Computed values

crystal; space group; system; method; remark; result
one B atom on pristine 2D SiO2 (freestanding hexagonal bilayer); -; -; r²SCAN+rVV10; barely checked against measurements; E(host) + E(free atom) − E(host + atom) at the lowest-energy site 0.42 eV
a-In-Zn-O (cation ratio In:Zn = 1:3); -; "O atom (bonded to 4 Zn; 3.46 Å from the defect) at interstitial H (charge -1; as H on metal; nearest metals Zn at 1.6 Å, Zn at 1.9 Å, In at 2.7 Å, Zn at 2.9 Å and Zn at 2.9 Å)"; r²SCAN; "not checked against measurements; a learned potential made the glass; usually not the lowest form at this charge; includes a lasting rearrangement of the glass; without the cell's charged background, about 0.2 eV higher per unit of positive charge; with the core hole its sign may differ"; "O 1s binding energy shift in the initial-state approximation, relative to the O mean in the pristine film -0.42 eV; O 1s binding energy shift in the initial-state approximation, relative to the same atom without the defect 0.12 eV"
gas-phase reaction Ru(acnac)3 → Ru(acnac)2 + acnac; -; acnac: 4-methylamino-3-penten-2-onato; a collision-limit estimate on ωB97M(2)//PBE0-D3(BJ); not checked against measurements; "maximum possible log10 k∞ at 200 °C, k∞ in s⁻¹ -17.2; maximum possible log10 k∞ at 300 °C, k∞ in s⁻¹ -10.4; maximum possible log10 k∞ at 400 °C, k∞ in s⁻¹ -5.7"
electron-induced loss of a singly charged oxygen cation from gas-phase SbO2 leaving neutral SbO and 2 free electrons; -; -; CCSD(T)//ωB97X-D3(BJ); not checked against measurements; thermodynamic energy threshold E_thr at 0 K 16.49 eV
the aqueous cleavage of the Si-N bond of Si(NH2)2F-NHSiH3 (a cluster model of silicon nitride) by HF2⁻; -; 4 further explicit waters, etchant at 1 mol/L, associative path; r²SCAN-D4/SMD//B3LYP-D4; this method missed its lab check; "Gibbs free energy of the third intermediate (adduct) relative to the separated reactants at 25 °C -20.8 kJ/mol; free energy of the H-transfer transition state TS4 relative to the isolated reactants at 25 °C -14.2 kJ/mol; relative Gibbs energy of intermediate 4 (adduct, 25 °C, separated reactants taken as zero) -14.4 kJ/mol; G_rel (TS5, H transfer, 25 °C, zero at separated reactants) 2.5 kJ/mol; relative free energy ΔG of the adduct IM5 at 25 °C (separated reactants taken as zero) 2.6 kJ/mol; free-energy change at 25 °C on going from the separated reactants to the sixth transition state (cleavage of the Si-N bond) 8.0 kJ/mol"
reduced-density amorphous InGaZnO4 (ρ = 5.53 g cm⁻³); -; "O atom (bonded to 1 In, 1 Ga and 1 Zn; 2.56 Å from the defect) at an O vacancy holding two H (charge +2; as one H on metal and a hydroxyl; the missing O was bonded to 1 In and 2 Ga; nearest metals Ga at 1.7 Å, In at 2.2 Å, Ga at 2.5 Å, Zn at 3.0 Å and Ga at 3.5 Å)"; LAK on r²SCAN geometries; "such values missed their lab check; a learned potential made the glass"; C_Q (e²qQ/h) of ¹⁷O 3.96 MHz
wurtzite ZnO with Be on 8.33% of the cation sites; -; (0001) film at 0% biaxial strain, one quasi-random Zn44Be4O48 cell; GGA-PBEsol; not checked against measurements; open-circuit LA velocity along c, vL^D 6.56 km/s
gaseous Ir(CO)3⁻; -; singlet, anion of: tricarbonyliridium; ωB97X-D3(BJ); -; "E_ZPE 0.631 eV; minimum harmonic frequency ω_min 30 cm^-1; harmonic wavenumber of the highest-frequency mode 2056 cm^-1"
Ruddlesden-Popper Ca3Zr2O7; -; stress-free, space group Cmc21, the ideal Ruddlesden-Popper cell's axes a ≤ b, single domain at 0 K and fixed strain; DFT-LDA; not checked against measurements; "static dielectric constant ε0 in the a direction 24.5; static dielectric tensor component εbb 24.5; static permittivity parallel to the c axis 21.5"
adsorbed CF3C(O)CC(O)CF(O)O on Cu(111); -; -; rev-vdW-DF2; -; "shortest C–Cu bond length between adsorbate and surface 2.02 Å; shortest O–Cu bond length between adsorbate and surface 2.00 Å; longest O–C bond in the adsorbed species 1.40 Å; maximum C-C bond length within the adsorbate 1.57 Å; longest C–F bond in the adsorbed species 1.37 Å"
(Al + Ta)-doped rutile TiO2 (8-f.u. cell, Ti sites substituted with 1 Al and 1 Ta); -; lowest-energy configuration found, (110) film epitaxially strained to MoO2, space group Cm; HSE06 on r²SCAN+rVV10 geometries; "not checked against measurements; for one orientation of the dopants"; calculated Eg 3.7 eV
the reaction Ni(iPr-amd)2* → Ni(CH3CH(CH3)NC(CH3)NC(CH3)CH3)(iPr-amd)* + H* on Al/Ni-terminated NiAl(110); -; iPr-amd: N,N'-diisopropylacetamidinate; RPBE//rev-vdW-DF2; this method puts whole depositions too far uphill; reaction energy for separately adsorbed reactants and products 0.10 eV
bare GaAs(110); -; "C atom (in C2H5; bonded to 2 H and C, and to Ga of the surface) of reacted ZnEt2 (split into C2H5Zn (on As) and C2H5 (on Ga)), coverage 0.74 per nm²"; r²SCAN ΔSCF on r²SCAN+rVV10 geometries; "not checked against measurements; other products may be lower"; "core-level C 1s binding-energy shift (relative to C bonded to 2 H, C and Zn in gaseous ZnEt2) -1.34 eV; initial-state part of the C 1s shift (relative to C bonded to 2 H, C and Zn in gaseous ZnEt2) 0.59 eV; final-state (screening) part of the C 1s shift (relative to C bonded to 2 H, C and Zn in gaseous ZnEt2) -1.93 eV"
dissociative electron attachment to gas-phase SnF(OH)3 yielding Sn(OH)3⁻ + F; -; -; ωB97M-V//ωB97X-D3(BJ); not checked against measurements; thermodynamic energy threshold E_thr at 0 K 1.79 eV
theta-Al2O3; C2/m; F on O's site, in its lowest form at each charge; HSE; not checked against measurements; "lowest principal value of the elastic dipole tensor for q = +1, EF = E_VBM (positive = expansive) 0.1 eV; elastic dipole tensor, middle principal component, q = +1, EF at VBM, positive if the defect expands the lattice 2.9 eV; highest elastic dipole principal value for the defect with charge +1, Fermi level at the top of the valence band (expansion positive) 3.4 eV"
reaction SiI* + H* → HI* + Si* on Si-terminated TiSi(210) (axes b < c < a); -; -; RPBE//rev-vdW-DF2; "the saddle is only one stage's, and another may be higher; DFT didn't follow the whole path"; reaction barrier referenced to the separately adsorbed reactants 1.64 eV